{"formula": "zirconium ruthenium silicide ZrRuSi", "sg": "No. 189", "case": "[11̄00]–[0001] shear strain: +2.4%", "xc": "PET-OMAD-S (machine-learned potential)", "energy relative to the unstrained cell [meV/atom]": 3.281, "shear stress [GPa]": 2.796}
{"formula": "magnesium mercury lead arsenide MgHgPb₂As₄", "sg": "No. 82", "case": "biaxial ε∥ = -0.5%, (001) plane", "xc": "DFT-r2SCAN", "energy relative to the unstrained cell [meV/atom]": 0.285, "mean in-plane stress, positive in tension [GPa]": -0.298}
{"formula": "ScTaO4", "sg": "P21", "case": "+4.5% shear strain between [100] and [010]", "xc": "DFT-PBEsol", "energy relative to the unstrained cell [meV/atom]": 9.871, "shear stress [GPa]": 6.470}
{"formula": "potassium nickel hydride K₂NiH₄", "sg": "No. 139", "case": "[001]–[100] shear strain: +1.5%", "xc": "DFT-r2SCAN", "energy relative to the unstrained cell [meV/atom]": 0.114, "shear stress [GPa]": 0.129}
{"formula": "Fe", "sg": "No. 225", "case": "+0.5% uniaxial deformation along [111]", "xc": "PET-OMat-S (machine-learned potential)", "energy relative to the unstrained cell [meV/atom]": 0.203, "uniaxial stress, positive in tension [GPa]": 1.085}
{"formula": "Be₂Hf intermetallic", "sg": "No. 191", "case": "+1.5% uniaxial deformation along [112̄0]", "xc": "PET-MAD-S 1.6 (machine-learned potential)", "energy relative to the unstrained cell [meV/atom]": 1.558, "uniaxial stress, positive in tension [GPa]": 2.602}
{"formula": "GaAl₅As₄Sb₂", "sg": "No. 156", "case": "[0001]–[11̄00] shear strain: +5.4%", "xc": "MS0", "remark": "doubtful: the cell may not be fully relaxed", "energy relative to the unstrained cell [meV/atom]": 8.478, "shear stress [GPa]": 1.715}
{"formula": "MgHg₃Se₃Te", "sg": "No. 156", "case": "under biaxial strain of +3% in the (112̄0) plane, other dimensions fixed", "xc": "DFT-PBEsol", "energy relative to the unstrained cell [meV/atom]": 15.92, "mean in-plane stress, positive in tension [GPa]": 2.731}
{"formula": "V3Ru2", "sg": "P4/mmm", "case": "+2% biaxial strain in the (110) plane", "xc": "DFT-r2SCAN", "remark": "doubtful", "energy relative to the unstrained cell [meV/atom]": 12.59}
{"formula": "Sr₂GeO₄", "sg": "No. 70", "case": "+0.8% uniaxial deformation along [100]", "xc": "DFT-PBEsol", "energy relative to the unstrained cell [meV/atom]": 0.312, "uniaxial stress, positive in tension [GPa]": 0.932}
{"formula": "MgBe4SSe4", "sg": "R3m", "case": "+3% biaxial strain in the (10-10) plane, other dimensions held", "xc": "PET-OMAD-S (machine-learned potential)", "energy relative to the unstrained cell [meV/atom]": 16.53, "mean in-plane stress, positive in tension [GPa]": 4.626}
{"formula": "demicheleite-(Br) (BiSBr)", "sg": "Pnma", "case": "+1.2% biaxial strain in the (010) plane", "xc": "r²SCAN+D3(BJ)", "energy relative to the unstrained cell [meV/atom]": 0.828, "mean in-plane stress, positive in tension [GPa]": 0.447}
{"formula": "Sn₂SeTe", "case": "two-dimensional (2D) nanosheet, +2.4% in-plane biaxial strain", "xc": "DFT (LDA)", "energy relative to the unstrained cell [meV/atom]": 10.02, "mean in-plane stress, positive in tension [N/m]": 2.882}
{"formula": "gamma-WO₃", "case": "biaxial ε∥ = +1.5%, (010) plane", "xc": "SevenNet-l3i5 (machine-learned potential)", "energy relative to the unstrained cell [meV/atom]": 4.989, "mean in-plane stress, positive in tension [GPa]": 4.043}
{"formula": "Pb3STeSe", "sg": "C2/m", "case": "+2.4% biaxial strain in the (100) plane", "xc": "r²SCAN+rVV10", "energy relative to the unstrained cell [meV/atom]": 6.712, "mean in-plane stress, positive in tension [GPa]": 1.462}
{"formula": "MgCd2Hg2Te5", "sg": "I-4m2", "case": "+2% uniaxial strain along [001], other dimensions held", "xc": "DFT-r2SCAN", "energy relative to the unstrained cell [meV/atom]": 1.953, "uniaxial stress, positive in tension [GPa]": 0.968}
{"formula": "Co3Si", "sg": "P63/mmc", "case": "+2% uniaxial strain along [0001]", "xc": "PET-OMAD-S (machine-learned potential)", "energy relative to the unstrained cell [meV/atom]": 4.957, "uniaxial stress, positive in tension [GPa]": 7.777}
{"formula": "La3AsS3", "sg": "P21/m", "case": "+0.8% uniaxial strain along [001]", "xc": "DFT-r2SCAN", "energy relative to the unstrained cell [meV/atom]": 0.431, "uniaxial stress, positive in tension [GPa]": 0.588}
{"formula": "CsRbBrI", "sg": "No. 123", "case": "-2% uniaxial deformation along [100]", "xc": "optB88-vdW", "energy relative to the unstrained cell [meV/atom]": 1.073, "uniaxial stress, positive in tension [GPa]": -0.168}
{"formula": "AgCO₃", "sg": "No. 167", "case": "biaxial ε∥ = +2%, (0001) plane", "xc": "CHGNet 0.3.0 (machine-learned potential)", "energy relative to the unstrained cell [meV/atom]": 1.650, "mean in-plane stress, positive in tension [GPa]": 1.332}
{"formula": "15R-ZnS", "sg": "No. 160", "case": "-1.5% uniaxial deformation along [0001]", "xc": "Stillinger-Weber (force field)", "energy relative to the unstrained cell [meV/atom]": 0.917, "uniaxial stress, positive in tension [GPa]": -1.031}
{"formula": "NpAlGa intermetallic", "sg": "No. 191", "case": "biaxial ε∥ = +2.4%, (0001) plane", "xc": "PET-OMat-S (machine-learned potential)", "energy relative to the unstrained cell [meV/atom]": 9.892, "mean in-plane stress, positive in tension [GPa]": 3.404}
{"formula": "L12 TiPd3", "sg": "Pm-3m", "case": "+2.4% biaxial strain in the (111) plane", "xc": "SevenNet-l3i5 (machine-learned potential)", "energy relative to the unstrained cell [meV/atom]": 13.02, "mean in-plane stress, positive in tension [GPa]": 5.397}
{"formula": "Pt8SeS7", "sg": "P1", "case": "+1.6% uniaxial strain along [010]", "xc": "GFN1-xTB (tight binding)", "energy relative to the unstrained cell [meV/atom]": 0.489, "uniaxial stress, positive in tension [GPa]": 0.589}